Calculated properties

low-density amorphous structure of InGaZnO$_{4}$ at 5.24 grams per cubic centimetre, O atom (bonded to 3 In and 1 Zn at 2.03 to 2.26 Å), non-defective cell, melt-quench realization 5 by r²SCAN with semicore states (remark: such values missed their lab check; a learned potential made the glass) → oxygen-17 quadrupolar coupling C_Q -2.58 MHz